DFT results

r2SCAN+rVV10 on r2SCAN geometries gives an extra In atom in porous organosilicate glass (SiCOH) with two methyl groups to three Si (charge +2, Fermi level at mid-gap, mean over cells' lowest sites) (remark: not checked against measurements; the glass is a bond-switching model) a solution energy referenced to bulk In of 4.54 eV and a dissolution energy with respect to a free In atom of 1.90 eV.